Simulation summary

At the r²SCAN level, LiPbUS4 (Imma) shows a Li–S nearest-neighbor distance of 2.55 angstrom, a U–S nearest-neighbor distance of 2.55 angstrom and a Pb–S nearest-neighbor distance of 2.83 angstrom.

According to r²SCAN, BiAgPd$_{14}$ (P4/mmm, no. 123) has a Pd–Pd nearest-neighbor distance of 2.76 angstrom, a Pd–Ag nearest-neighbor distance of 2.80 angstrom and a Pd–Bi nearest-neighbor distance of 2.80 angstrom.

According to r²SCAN, Co$_{6}$Ge$_{2}$Si (Amm2, no. 38) has a Co–Si nearest-neighbor distance of 2.29 angstrom, a Co–Ge nearest-neighbor distance of 2.38 angstrom and a Co–Co nearest-neighbor distance of 2.48 angstrom.

At the r2SCAN+rVV10 level, PtAg$_{2}$Br$_{5}$ (Cmcm, no. 63) shows a Pt–Br nearest-neighbor distance of 2.45 angstrom and an Ag–Br nearest-neighbor distance of 2.72 angstrom.

At the r²SCAN level, PdRuPuU (F$\bar{4}$3m, no. 216) shows a Pu–Pd nearest-neighbor distance of 2.82 angstrom, a U–Pu nearest-neighbor distance of 2.82 angstrom and a U–Ru nearest-neighbor distance of 2.82 angstrom.

According to r²SCAN, Co$_{2}$Ni$_{3}$Se$_{8}$ (C2/m, no. 12) has a Co–Se nearest-neighbor distance of 2.31 angstrom and a Ni–Se nearest-neighbor distance of 2.35 angstrom.

According to r2SCAN+rVV10, MgGa2Br8 (C2/m) has a Ga–Br nearest-neighbor distance of 2.28 angstrom and a Mg–Br nearest-neighbor distance of 2.66 angstrom.

According to r²SCAN, orthorhombic chromium monoboride has a B–B nearest-neighbor distance of 1.77 angstrom and a Cr–B nearest-neighbor distance of 2.15 angstrom.

At the r2SCAN+rVV10 level, GaGePo (R-3m) shows a Ga–Ge nearest-neighbor distance of 2.43 angstrom and a Ga–Po nearest-neighbor distance of 2.74 angstrom.

According to r²SCAN, Ga$_{2}$RuZr$_{6}$ (P$\bar{6}$2m, no. 189) has a Zr–Ru nearest-neighbor distance of 2.65 angstrom and a Zr–Ga nearest-neighbor distance of 2.94 angstrom.

According to r²SCAN, Zr$_{5}$Si$_{2}$Sb$_{2}$ (Cmce, no. 64) has a Si–Si nearest-neighbor distance of 2.54 angstrom, a Zr–Si nearest-neighbor distance of 2.78 angstrom and a Zr–Sb nearest-neighbor distance of 2.94 angstrom.

At the r²SCAN level, La$_{4}$Si$_{2}$O$_{7}$Se$_{3}$ (I4$_{1}$/amd, no. 141) shows a Si–O nearest-neighbor distance of 1.63 angstrom, a La–O nearest-neighbor distance of 2.44 angstrom and a La–Se nearest-neighbor distance of 2.99 angstrom.

At the r²SCAN level, Pb$_{2}$InAuCa$_{4}$ (R$\bar{3}$m, no. 166) shows a Ca–Au nearest-neighbor distance of 3.14 angstrom, a Ca–Pb nearest-neighbor distance of 3.23 angstrom and a Ca–In nearest-neighbor distance of 3.37 angstrom.

According to r2SCAN+rVV10, C$_{38}$H$_{8}$F$_{20}$Mo$_{2}$N$_{2}$O$_{8}$ (P$\bar{1}$, no. 2) has a H–C nearest-neighbor distance of 1.08 angstrom, a C–O nearest-neighbor distance of 1.26 angstrom, a C–F nearest-neighbor distance of 1.32 angstrom, a N–C nearest-neighbor distance of 1.34 angstrom, a C–C nearest-neighbor distance of 1.38 angstrom and a Mo–O nearest-neighbor distance of 2.06 angstrom.

At the r2SCAN+rVV10 level, Ba2MgSb2 (Ibam) shows a Mg–Sb nearest-neighbor distance of 2.87 angstrom and a Ba–Sb nearest-neighbor distance of 3.53 angstrom.

At the r²SCAN level, BaAgAu2Ga2 (P-3m1) shows an Au–Ga nearest-neighbor distance of 2.60 angstrom, an Ag–Ga nearest-neighbor distance of 2.94 angstrom and a Ba–Au nearest-neighbor distance of 3.57 angstrom.